Calculated properties

monoclinic CdZrGeO₅ (C2/c) was studied in HSE06, where its lowest zone-center optical phonon frequency (negative if imaginary) equals -38.41 cm-1.